Simulation summary

compound  space group  functional  result
spinel Sc2MgTe4  -  r2SCAN  electronic permittivity by r2SCAN 8.35
Sc2Sr3O6  #167  r2SCAN+rVV10  energy of formation -3.44 eV per atom